Computed values

DFT-PBEsol predicts that Pd7Sn3 [C2/m] has an elastic Debye temperature of 259.2 K.

DFT (r2SCAN) predicts that wurtzite magnesium telluride has an elastic Debye temperature of 196.4 K.

DFT-PBEsol predicts that NaHSe [P21/m] has an elastic Debye temperature of 193.7 K.

DFT (r2SCAN) gives CsKS [Pnma] an elastic Debye temperature of 174.0 K.

DFT (r2SCAN) predicts that SrNiTeO6 [P312] has an elastic Debye temperature of 456.9 K.

DFT (r2SCAN) gives intermetallic PtAl [R3̄m] an elastic Debye temperature of 305.5 K.

optB88-vdW gives intermetallic LaAuAl [P6̄m2] an elastic Debye temperature of 216.4 K.

DFT (r2SCAN) predicts that CuAl₃P₂Se₂ [P4̄m2] has an elastic Debye temperature of 398.1 K.

DFT-PBEsol gives HfIr [P4/mmm] (on the lattice of NbIr) an elastic Debye temperature of 246.2 K.

hybrid DFT (HSE06) gives intermetallic TaCuAl [Imma] an elastic Debye temperature of 448.6 K.

hybrid DFT (HSE06) gives intermetallic Pt₃Cu₃Ga₂ [Pmmm] an elastic Debye temperature of 312.7 K.

DFT (r2SCAN) predicts that intermetallic NbAg₂ [P6/mmm] (on the lattice of NbCu2) has an elastic Debye temperature of 485.3 K.